Simulation summary

Zr6FeBi2 (0001) (space group P-62m) / r2SCAN / E_vac − EF 3.3 eV
BaAg2SnS4 (space group I222) / r2SCAN / calculated smallest direct band-gap energy Eg,dir 1.31 eV
AgAlP2Se6 (space group C2) / HSE06 / calculated smallest direct band-gap energy Eg,dir 2.28 eV / calculated energy gap including spin-orbit interaction 1.98 eV [lab value: AgAlP2Se6 (monoclinic): band gap 2.42 eV]
Sr3CuAu2 (space group Pnma) / r2SCAN+rVV10 / volume per atom 29 Å3/atom